First-principles data

We ran DFT (r2SCAN) on c-BN (001) contacted by La and found that its interfacial energy γ is -0.08 J/m2.

When BeTe (001) contacted by Cd is calculated with DFT (r2SCAN), the interfacial energy γ is 0.24 J/m2.

When Si (111) contacted by Ta5Sb4 is calculated with DFT (r2SCAN), the interfacial energy γ is 0.86 J/m2.

We ran DFT (r2SCAN) on AlN (000-1) contacted by Ni and found that its interfacial energy γ is 2.65 J/m2.

When Ge (110) contacted by Zn is calculated with DFT (r2SCAN), the interfacial energy γ is 0.73 J/m2.

When diamond (110) contacted by TaB is calculated with DFT (r2SCAN), the interfacial energy γ is 4.58 J/m2.

When CdSe (10-10) contacted by HfRu is calculated with DFT (r2SCAN), the interfacial energy γ is 0.63 J/m2.

When SiGe (110) contacted by Pb is calculated with DFT (r2SCAN), the interfacial energy γ is 0.73 J/m2.

When Si (001) contacted by Ni3Si, with segregated Mg is calculated with DFT (r2SCAN), the interfacial energy γ is 0.60 J/m2.

When ZnO (10-10) contacted by W5Si3 is calculated with DFT (r2SCAN), the interfacial energy γ is 1.26 J/m2.

We ran DFT (r2SCAN) on AlN (0001) contacted by VIr and found that its interfacial energy γ is 2.11 J/m2.

When ZnO (0001) contacted by YGa is calculated with DFT (r2SCAN), the interfacial energy γ is -4.06 J/m2.

When ZnO (10-10) contacted by Au5Sn is calculated with DFT (r2SCAN), the interfacial energy γ is 0.46 J/m2.

When ZnSe (001) contacted by Au3Cu is calculated with DFT (r2SCAN), the interfacial energy γ is 0.84 J/m2.

We ran DFT (r2SCAN) on InAlAs2 (110) contacted by Mg and found that its interfacial energy γ is -0.59 J/m2.

We ran DFT (r2SCAN) on ZnSe (001) contacted by Ni2B and found that its interfacial energy γ is 1.84 J/m2.